r2SCAN+rVV10 predicts that TlAgAcBr5 [C2/c] has a thallium electric field gradient (V_zz) of 9.74 ×10²¹ V/m², an asymmetry parameter of the electric field gradient at Tl of 0.75, a silver electric field gradient (V_zz) of -4.57 ×10²¹ V/m², an asymmetry parameter of the electric field gradient at Ag of 0.09, an actinium electric field gradient (V_zz) of -13.2 ×10²¹ V/m² and an asymmetry parameter of the electric field gradient at Ac of 0.79.
r2SCAN+rVV10 predicts that ordered Cs₀.₅Na₀.₅GaI₄ [R3̄] has a cesium electric field gradient (V_zz) of -0.65 ×10²¹ V/m², an asymmetry parameter of the electric field gradient at Cs of 0.00, a Cs quadrupolar coupling constant C_Q (absolute value) of 0.054 MHz, a position of the highest-frequency peak in the cesium NQR spectrum of 0.012 MHz, a sodium electric field gradient (V_zz) of -0.069 ×10²¹ V/m² and an asymmetry parameter of the electric field gradient at Na of 0.00.
r2SCAN predicts that PdRhTiSe4 [Cm] has a rhodium electric field gradient (V_zz) of -1.72 ×10²¹ V/m², an asymmetry parameter of the electric field gradient at Rh of 0.41, a titanium electric field gradient (V_zz) of -1.78 ×10²¹ V/m², an asymmetry parameter of the electric field gradient at Ti of 0.30, a Ti quadrupolar coupling constant C_Q (absolute value) of 10.6 MHz and a position of the highest-frequency peak in the titanium NQR spectrum of 2.25 MHz.
r2SCAN+rVV10 gives UK₃Sb₃Se₈ [R3̄m] a potassium electric field gradient (V_zz) of -1.43 ×10²¹ V/m², an asymmetry parameter of the electric field gradient at K of 0.29, a K quadrupolar coupling constant C_Q (absolute value) of 2.09 MHz, a position of the highest-frequency peak in the potassium NQR spectrum of 1.06 MHz, an antimony electric field gradient (V_zz) of 3.28 ×10²¹ V/m² and an asymmetry parameter of the electric field gradient at Sb of 0.88.
r2SCAN+rVV10 gives PaPdTlS₃ [Cmcm] a thallium electric field gradient (V_zz) of -9.31 ×10²¹ V/m² and an asymmetry parameter of the electric field gradient at Tl of 0.50.
r2SCAN+rVV10 gives AuRhBa₄Cl₂ [P2/m] a rhodium electric field gradient (V_zz) of 2.06 ×10²¹ V/m² and an asymmetry parameter of the electric field gradient at Rh of 0.71.
r2SCAN predicts that ordered MgHf₀.₅Zr₀.₅ [P4mm] has a hafnium electric field gradient (V_zz) of -1.72 ×10²¹ V/m², an asymmetry parameter of the electric field gradient at Hf of 0.00, a Hf quadrupolar coupling constant C_Q (absolute value) of 140 MHz, a position of the highest-frequency peak in the hafnium NQR spectrum of 30.0 MHz, a zirconium electric field gradient (V_zz) of -2.83 ×10²¹ V/m² and an asymmetry parameter of the electric field gradient at Zr of 0.00.
r2SCAN predicts that Sr3PdIn2 [Pnma] has a palladium electric field gradient (V_zz) of 7.86 ×10²¹ V/m², an asymmetry parameter of the electric field gradient at Pd of 0.37, a Pd quadrupolar coupling constant C_Q (absolute value) of 125 MHz and a position of the highest-frequency peak in the palladium NQR spectrum of 36.6 MHz.
r2SCAN gives Mo₆WV [Cmmm] a vanadium electric field gradient (V_zz) of -0.09 ×10²¹ V/m², an asymmetry parameter of the electric field gradient at V of 0.80, a V quadrupolar coupling constant C_Q (absolute value) of 0.116 MHz, a position of the highest-frequency peak in the vanadium NQR spectrum of 0.023 MHz, a tungsten electric field gradient (V_zz) of -1.67 ×10²¹ V/m² and an asymmetry parameter of the electric field gradient at W of 0.25.
r2SCAN gives MnBiS₂Br [C2/m] a bismuth electric field gradient (V_zz) of -31.0 ×10²¹ V/m², an asymmetry parameter of the electric field gradient at Bi of 0.22, a Bi quadrupolar coupling constant C_Q (absolute value) of 316 MHz, a position of the highest-frequency peak in the bismuth NQR spectrum of 52.5 MHz, a bromine electric field gradient (V_zz) of -11.4 ×10²¹ V/m² and an asymmetry parameter of the electric field gradient at Br of 0.18.
r2SCAN predicts that LaSF [P4/nmm] has a lanthanum electric field gradient (V_zz) of 1.42 ×10²¹ V/m², an asymmetry parameter of the electric field gradient at La of 0.00, a La quadrupolar coupling constant C_Q (absolute value) of 7.06 MHz, a position of the highest-frequency peak in the lanthanum NQR spectrum of 1.51 MHz, a sulfur electric field gradient (V_zz) of -2.38 ×10²¹ V/m² and an asymmetry parameter of the electric field gradient at S of 0.00.
r2SCAN gives Y2RhAuGa4 [Amm2] a rhodium electric field gradient (V_zz) of 4.48 ×10²¹ V/m² and an asymmetry parameter of the electric field gradient at Rh of 0.79.
r2SCAN+U+rVV10 predicts that Mo₂NaO₂Cl₆ [C2/m] has a sodium electric field gradient (V_zz) of 0.19 ×10²¹ V/m², an asymmetry parameter of the electric field gradient at Na of 0.12, a Na quadrupolar coupling constant C_Q (absolute value) of 0.487 MHz, a position of the highest-frequency peak in the sodium NQR spectrum of 0.244 MHz, a molybdenum electric field gradient (V_zz) of -17.2 ×10²¹ V/m² and an asymmetry parameter of the electric field gradient at Mo of 0.30.
r2SCAN predicts that Ba2CuAgAu6 [C2/m] has a barium electric field gradient (V_zz) of 2.24 ×10²¹ V/m², an asymmetry parameter of the electric field gradient at Ba of 0.15, a Ba quadrupolar coupling constant C_Q (absolute value) of 12.8 MHz, a position of the highest-frequency peak in the barium NQR spectrum of 6.42 MHz, a copper electric field gradient (V_zz) of -4.16 ×10²¹ V/m² and an asymmetry parameter of the electric field gradient at Cu of 0.73.
r2SCAN predicts that Sr2UO2N2 [I4/mmm] has a strontium electric field gradient (V_zz) of -9.27 ×10²¹ V/m², an asymmetry parameter of the electric field gradient at Sr of 0.00, a Sr quadrupolar coupling constant C_Q (absolute value) of 68.4 MHz, a position of the highest-frequency peak in the strontium NQR spectrum of 11.4 MHz, a uranium electric field gradient (V_zz) of -12.8 ×10²¹ V/m² and an asymmetry parameter of the electric field gradient at U of 0.00.
r2SCAN gives CaB₂C₆ [Fmm2] a calcium electric field gradient (V_zz) of -4.52 ×10²¹ V/m², an asymmetry parameter of the electric field gradient at Ca of 0.18, a Ca quadrupolar coupling constant C_Q (absolute value) of 4.45 MHz, a position of the highest-frequency peak in the calcium NQR spectrum of 0.951 MHz, a boron electric field gradient (V_zz) of 3.31 ×10²¹ V/m² and an asymmetry parameter of the electric field gradient at B of 0.08.
r2SCAN predicts that Ga₃Ir₄Mn [Pmmm] has a manganese electric field gradient (V_zz) of 2.17 ×10²¹ V/m², an asymmetry parameter of the electric field gradient at Mn of 0.89, a Mn quadrupolar coupling constant C_Q (absolute value) of 17.3 MHz and a position of the highest-frequency peak in the manganese NQR spectrum of 4.66 MHz.
r2SCAN predicts that CuRuLa₄ [C2/c] has a ruthenium electric field gradient (V_zz) of 12.5 ×10²¹ V/m², an asymmetry parameter of the electric field gradient at Ru of 0.22, a Ru quadrupolar coupling constant C_Q (absolute value) of 139 MHz, a position of the highest-frequency peak in the ruthenium NQR spectrum of 41.2 MHz, a copper electric field gradient (V_zz) of 1.38 ×10²¹ V/m² and an asymmetry parameter of the electric field gradient at Cu of 0.22.
r2SCAN+rVV10 predicts that C₁₀H₁₀Cl₆CoN₂ [P1̄] has a cobalt electric field gradient (V_zz) of 1.02 ×10²¹ V/m², an asymmetry parameter of the electric field gradient at Co of 0.90, a Co quadrupolar coupling constant C_Q (absolute value) of 10.4 MHz and a position of the highest-frequency peak in the cobalt NQR spectrum of 2.03 MHz.
r2SCAN+rVV10 predicts that Ta₆GdCl₁₈ [R3̄] has a gadolinium electric field gradient (V_zz) of -1.88 ×10²¹ V/m², an asymmetry parameter of the electric field gradient at Gd of 0.00, a Gd quadrupolar coupling constant C_Q (absolute value) of 57.8 MHz, a position of the highest-frequency peak in the gadolinium NQR spectrum of 28.9 MHz, a tantalum electric field gradient (V_zz) of -16.3 ×10²¹ V/m² and an asymmetry parameter of the electric field gradient at Ta of 0.01.
r2SCAN gives CaZnOSe [Cmc21] a selenium electric field gradient (V_zz) of -9.26 ×10²¹ V/m² and an asymmetry parameter of the electric field gradient at Se of 0.21.
r2SCAN gives MoP [P-6m2] a molybdenum electric field gradient (V_zz) of -0.69 ×10²¹ V/m², an asymmetry parameter of the electric field gradient at Mo of 0.00, a Mo quadrupolar coupling constant C_Q (absolute value) of 0.365 MHz, a position of the highest-frequency peak in the molybdenum NQR spectrum of 0.110 MHz, a phosphorus electric field gradient (V_zz) of -0.47 ×10²¹ V/m² and an asymmetry parameter of the electric field gradient at P of 0.00.
r2SCAN+rVV10 gives SrSb5 [C2/m] a strontium electric field gradient (V_zz) of -6.15 ×10²¹ V/m², an asymmetry parameter of the electric field gradient at Sr of 0.51, a Sr quadrupolar coupling constant C_Q (absolute value) of 45.4 MHz and a position of the highest-frequency peak in the strontium NQR spectrum of 7.40 MHz.
r2SCAN+rVV10 gives SnKBrF₂ [P2₁/m] a bromine electric field gradient (V_zz) of -4.71 ×10²¹ V/m², an asymmetry parameter of the electric field gradient at Br of 0.44, a Br quadrupolar coupling constant C_Q (absolute value) of 35.1 MHz and a position of the highest-frequency peak in the bromine NQR spectrum of 18.1 MHz.